HfZrN2 in I41/amd, (001) surface, 4.6 Å film / DFT-PBE / E_surf: 1.48 J/m2
ordered In0.5Sc0.5N(010) slab in Pna2_1, no. 33, 3.5-Å-thick slab / DFT-PBEsol / E_surf: 1.41 J/m2
Cu3AgPt2(010) slab in Amm2, no. 38, 5.5-Å-thick slab / DFT (r2SCAN) (remark: doubtful: it includes the strain energy of another functional's geometry) / E_surf: 1.69 J/m2
SnGeSb2Te5(010) slab in Cm, no. 8, 12.2-Å-thick slab / MACE-MPA-0 (machine-learned potential) / E_surf: 0.08 J/m2
wurtzite InAs(10-10) slab in P6_3mc, no. 186, 14.9-Å-thick slab / PBE+D3(BJ) (remark: doubtful: it includes the strain energy of another functional's geometry) / E_surf: 0.58 J/m2 [lab value: InAs (F-43m): surface energy = 0.43 J/m² (single crystal, (110) face, indentation)]
ordered Ta0.5Nb0.5Tc(110) slab in Fm-3m, no. 225, 9.0-Å-thick slab / DFT-PBE / E_surf: 2.82 J/m2
C49-TiSi2(001) slab, 8.9-Å-thick slab / PET-OMAD-S (machine-learned potential) / E_surf: 1.86 J/m2
Sc2TiSiO7 in Cm, (010) surface, 8.7 Å film / SevenNet-l3i5 (machine-learned potential) / E_surf: 1.18 J/m2
CoPdSi2 in P21, (001) surface, 9.2 Å film / DFT-PBEsol / E_surf: 1.52 J/m2
AlAgTe2(11-20) slab in R-3m, no. 166, 4.1-Å-thick slab / PET-OMAD-S (machine-learned potential) / E_surf: 0.19 J/m2
SnHfO4(001) slab in P2_1/c, no. 14, 10.8-Å-thick slab / DFT-PBE / E_surf: 1.29 J/m2
PdAu2 in I4/mmm, (001) surface, 11.8 Å film / DFT (LDA) / E_surf: 1.47 J/m2